[r2SCAN meta-GGA] Hf2Ti4N3S3 in C2/c: Bader volume averaged over Hf sites = 11.6 Å3, Bader volume averaged over Ti sites = 9.3 Å3, Bader volume averaged over N sites = 12.1 Å3, Bader volume averaged over S sites = 19.8 Å3
[r2SCAN meta-GGA] Rh3Zn in Cmmm: colour parameter L* = 89, redness (a*) = 0.00, CIELAB b* = 6, CIE 1976 a,b chroma = 6
[HSE06 hybrid DFT] orthorhombic SrTeO4 in Pbcn: theoretical bandgap = 4.32 eV
[r2SCAN shifted to the HSE06 gap with spin–orbit coupling] Bi7Ta3O18 in C2/m: n(589 nm) at 24° from the a axis = 2.44, RI at 589 nm (along b) = 2.49, n (λ = 589 nm, E at 28° to c) = 2.51
[r2SCAN+rVV10] orthorhombic AgLaBaTe2Se in Cmcm: pressure coefficient of the band gap dE_g/dP = -60.6 meV/GPa, theoretical band gap volume deformation potential = 2.56 eV, theoretical rate of change of the minimum vertical gap with the natural logarithm of volume = 1.31 eV, bulk modulus (K) = 42.3 GPa
[r2SCAN shifted to the HSE06 gap] monoclinic YSiSe3 in P2_1/c: refractive index nearly perpendicular to (100) at a wavelength of 589 nm = 2.87, RI at 589 nm (along b) = 2.89, n (λ = 589 nm, E at 5° to c) = 2.91
[r2SCAN+rVV10] orthorhombic Ni2Y5Te2 in Cmcm: average interband contribution to Im(ε) in the 800–2500 nm range = 26
[r2SCAN meta-GGA] tetragonal CuBaP in I4_1md: Bader volume averaged over Ba sites = 25.4 Å3, Bader volume averaged over Cu sites = 17.4 Å3, Bader volume averaged over P sites = 26.8 Å3